Calculated properties

r2SCAN+rVV10 predicts that the reaction GaCl3(g) + NH2* → NH(GaCl2)* + HCl(g) (exchange with a surface group; the two bonds swap partners) at a surface Al atom on otherwise clean AlN(10-10) (a neighbouring N bears H, 1.23 nm² cell) (remark: the reference surface relaxed to a lower form; the surface rearranged as it relaxed) has a new Ga-N bond length in the product of 1.96 Å. optB88-vdW//rev-vdW-DF2 predicts that CH₂(ad) on a Rh(111) slab preloaded with 1.9 C5H4Et groups per nm² (surface cell area 1.57 nm²) (remark: the same calculation in rev-vdW-DF2 missed its lab check on clean surfaces) has a formation energy ΔEf with respect to gaseous CH₄ and H₂ of 0.93 eV. GGA-PBEsol predicts that tetragonal (P42/nmc) ZrO2 with Al on 6.25% of the cation sites and compensating vacancies on 1.56% of the O sites, with the dopants filling adjacent cation planes in turn, normal to the polar phase's c axis (stress-free, Zr30Al2O63 cell) (remark: the same calculation in r2SCAN+rVV10 missed its lab check) has a ΔE relative to the polar Pca2_1 phase of 5.7 meV per formula unit. a mean-field microkinetic model on r2SCAN+rVV10//rev-vdW-DF2 (worse than guessing on published processes) gives thermal ALD of Ti5Si3 on Si/Ti-terminated Ti5Si3(0001) from Ti(C6H6)2, then SiH3N(CH3)2 (doses: 10 Pa for 2 s then 100 Pa for 10 s, with 5 s purges) (remark: this model missed its lab check; growth from the precursor alone may be false; the model has no sink for the precursor's carbon, so any that stays limits growth; no growth of Ti5Si3; that may be false, as this functional puts deposition too far uphill) a net per-cycle Si growth at 100 °C of 0.00 atoms/nm², a net per-cycle Ti growth at 100 °C of 0.00 atoms/nm², a net per-cycle Si growth at 200 °C of 0.0065 atoms/nm² and a net per-cycle Ti growth at 200 °C of 0.00 atoms/nm². PBE0-D3(BJ)//ωB97X-D3(BJ) gives gaseous BMe2(tBu) (name: (tert-butyl)dimethylborane) an ionisation energy (vertical) of 9.45 eV and an adiabatic ionization potential of 8.50 eV. HSE06 on r2SCAN geometries predicts that an O atom (bonded to 2 In and 2 Ga; 3.62 Å from the defect) at interstitial H (charge -1; as a hydroxyl; nearest metals In at 2.4 Å, Ga at 2.4 Å, In at 2.6 Å, In at 2.6 Å and In at 3.1 Å) in amorphous In-Ga oxide (In:Ga = 2:1) (remark: such values missed their lab check; a learned potential made the glass; metals trap two of the electrons, and in HSE06 such forms are almost never as stable as charge +1; includes a lasting rearrangement of the glass) has a ¹⁷O quadrupole coupling constant (C_Q) of 3.32 MHz. r2SCAN with HSE06 band edges gives the Co interstitial in magnesium aluminium oxide spinel (remark: a lower state may be missing) a zero-phonon line energy E_ZPL for capture of a hole by the defect with charge +1 of 3.81 eV, a reorganisation energy λ for hole capture by a centre of charge +1 of 1.19 eV, an average phonon energy for hole capture in charge state +1 of 84 meV, a lower-bound Huang-Rhys factor for capture of a hole by the defect with charge +1 of 14.2, a classical activation barrier to radiationless hole capture at a centre of charge +1 of 1.44 eV and a photoluminescence linewidth at 300 K for recombination of a valence-band hole with the defect in charge state +1 of 0.78 eV. ωB97M-V/SMD//B3LYP-D4 predicts that the aqueous cleavage of the Si-N bond of Si(NH2)(OH)2-NHSiH3 (a cluster model of silicon nitride) by OH⁻ with N(CH3)4⁺ (3 further explicit waters, etchant at 1 mol/L, its parts already together, associative path) (remark: this method missed its lab check) has a reactant-complex free energy at 25 °C, referenced to the free reactants of -11.3 kJ/mol, a Gibbs energy of activation for TS1 measured from the separated reactants (Si-O formation and H transfer, 25 °C) of 38.7 kJ/mol, a ΔG of the first intermediate (adduct) vs. separated reactants at 25 °C of 10.7 kJ/mol, a ΔG‡ of TS2 (2 H transfers) measured from the separated reactants at 25 °C of 26.1 kJ/mol, a ΔG of the second intermediate vs. separated reactants (adduct, 25 °C) of -14.0 kJ/mol and a Gibbs free energy at 25 °C of the 3rd activated complex (Si-N bond scission plus 2 hydrogen transfers) minus that of the isolated reactants of 50.5 kJ/mol. r²SCAN predicts that the Mn interstitial in alpha-gallium sesquioxide has a Q_Bader(Mn), q = +4 of 1.93 e, a Q_Bader(Mn), q = +2 of 1.44 e and a Q_Bader(Mn), q = +1 of 1.10 e. LAK on r2SCAN geometries gives a Zn atom (bonded to 3 O and 1 H; to 4 O without the defect; 1.64 Å from the defect) at an O vacancy holding one H (charge -1; as H on metal; the missing O was bonded to 1 Ga and 2 Zn; nearest metals Zn at 1.6 Å, Ga at 1.6 Å, Zn at 2.6 Å, Zn at 2.7 Å and Zn at 3.4 Å) in non-crystalline In–Ga–Zn oxide with [In]:[Ga]:[Zn] = 2:1:1 (remark: such values missed their lab check; a learned potential made the glass; it may ionize in a larger cell; metals trap two of the electrons, and in HSE06 such forms are almost never as stable as charge +1) a ⁶⁷Zn quadrupole coupling constant (C_Q) of 15.0 MHz. HSE06 ΔSCF on r2SCAN+rVV10 geometries predicts that a Zr atom (in a molecule with no bond to the surface; bonded to 4 N) of intact adsorbed Zr(NEtMe)4 on (101)-oriented α-cristobalite SiO₂ with a single-silanol surface concentration of 4.9 × 10¹⁴ cm⁻² (adsorbed at an areal density of 0.61/nm²) (remark: not checked against measurements; at best metastable, as a reacted form is lower; less sure for a transition metal in a compound) has a core-level Zr 3d5/2 binding-energy shift (relative to Zr bonded to 4 N in gaseous Zr(NEtMe)4) of 0.30 eV. RPBE gives Ge occupying an Al site at the coincidence-site-lattice Σ5 (310)[001] symmetric tilt boundary in θ-CuAl₂ (one solute per 0.91 nm² of boundary area) (remark: not checked against measurements) a Rice-Wang change in work of separation per solute atom, solute at its most stable site on either fracture surface (negative if embrittling) of -0.53 eV. HSE predicts that Al on Hf's site next to Ti on Hf's site in HfZrO4 (space group Pc) (polar orthorhombic phase, Hf and Zr in alternate (001) planes, charge 0, spin 1/2, about C1 symmetry, nucleus: O with 1 Al at 1.87 Å, 1 Zr at 2.25 Å and 1 Ti at 2.71 Å, with the most spin) (remark: a lower, rearranged state exists) has a l = 1 component of the spin population in the atom's PAW sphere of 0.609 electrons. HISS predicts that a Pd atom occupying a Zr lattice site in monoclinic zirconium(IV) oxide (space group P2₁/c, #14) (M_tot = 2 μ_B at q = +2, M_tot = 1 μ_B at q = +1, metastable state at q = +1) (remark: the same atoms are lower as another defect; the host also self-traps holes; such values missed their lab check) has an E_abs for hole photoemission to the valence band from q = +2 (vertical) of 2.02 eV. RPBE-D3(0) on r2SCAN+rVV10 geometries predicts that one Cl atom on free-standing pristine graphene (remark: barely checked against measurements) has a binding energy at the most stable site (relative to the free atom, positive if bound) of 0.99 eV and a deepest-site binding energy relative to ½ Cl₂ (negative if favourable) of 0.31 eV. ωB97X-D3(BJ) gives the product complex of the gas-phase ligand exchange Rh(CH2CHCH2)3 + GeH4 → RhH(CH2CHCH2)2 + GeH3CH2CHCH2 (singlet) a Ge–C separation for the bond created by the reaction of 1.96 Å and a bond order (Mayer) of the Ge–C bond formed on going from reactants to products of 1.00. rev-vdW-DF2 gives a pair of substitutional O atoms on adjacent top and bottom Te sites in freestanding monolayer 2H-MoTe₂ (remark: not checked against measurements) a formation energy of the neutral defect relative to gas-phase O₂ and solid Te of -4.22 eV. DD-RSH-CAM predicts that Ga on In's site in InAlP2 (space group P-4m2) has a stable dopant charge state q (the only one) of 0.00 e. r2SCAN molecular dynamics predicts that the recoil ejection of RuCl from the surface of initially bare Ru(0001), then modified (added Cl: 4.0 per nm²) (kick along the outward normal to the group fragment of 1 Ru and 1 Cl as a whole with ligands that it shared with its neighbours, which has 9 Ru-Ru and 2 Cl-Ru bonds to the surface and whose Ru lies 1.95 Å below the highest atom, 0.76 nm² cell at 0 K, one trajectory after a recoil of 9.425 eV) has a rise of the fragment of 1 Ru and 1 Cl (at 15.32 fs) of 0.54 Å, a rise of the fragment of 1 Ru and 1 Cl (at 31.47 fs) of 1.06 Å, a rise of the fragment of 1 Ru and 1 Cl (at 48.91 fs) of 1.57 Å, a rise of the fragment of 1 Ru and 1 Cl (at 69.03 fs) of 2.08 Å, a rise of the fragment of 1 Ru and 1 Cl (at 88.5 fs) of 2.50 Å and a rise of the fragment of 1 Ru and 1 Cl (at 119.14 fs) of 3.05 Å. r2SCAN+rVV10 gives the reaction Ti-O + CH3OH → Ti-OCH3 + H-O of one molecule with one Ti-O bond in amorphous TiO2 (at one 2.08 Å bond picked for a low transition state, with the attacked Ti bonded to 5 O, and the leaving O to 2 Ti at an angle of 143° to the bond, in the product) (remark: a learned potential made the glass; other bonds change too; the attacked bond doesn't fully break) a r(Ti_attacked–O_leaving) of 2.31 Å, a r(Ti_attacked–O_molecule) of 2.03 Å, a separation of the migrating hydrogen from the molecule-derived oxygen of 2.65 Å and an interatomic distance between the departing O and the migrating H of 0.99 Å. r²SCAN gives non-polar orthorhombic (Pbcn) Hf0.5Zr0.5O2 with Sc on 6.25% of the cation sites and Cl on 3.12% of the anion sites (stress-free, one quasi-random Hf15Zr15Sc2O62Cl2 cell) (remark: not checked against measurements) a theoretical bandgap (counting any defect levels) of 4.85 eV. HSE predicts that the F interstitial complexed with a Be atom occupying a Ga lattice site in wurtzite gallium mononitride (space group P6₃mc, #186) (most stable geometry for each charge state) (remark: not checked against measurements) has a (0/−1) CTL above the VBM of 1.67 eV, a pressure derivative of the (0/-1) level position above the valence-band maximum of 8 meV/GPa and a pressure coefficient of the (0/-1) transition level relative to the conduction band, as depth below the CBM of 30 meV/GPa. B3LYP-D4/C-PCM gives the first intermediate in the aqueous cleavage of the Si-Si bond of SiF3-Si(SiH3)2GeH3 (a cluster model of SiGe) by F⁻ (3 further explicit waters, etchant at 1 mol/L, associative path; at this point: adduct) a Si–Si_LG distance (LG: leaving group) of 2.345 Å. LAK ΔSCF on r2SCAN geometries gives a hydroxyl's O at interstitial H (charge +1) in amorphous phase of InGaZnO₄ (270 K/ps quench) (remark: a learned potential made the glass; without the cell's charged background, about 0.2 eV higher per unit of positive charge; some sites include a lasting rearrangement of the glass) an average O 1s BE shift for the 6 sites with 1 In and 2 Zn nearest neighbors (vs. the O mean in the defect-free film) of 1.60 eV.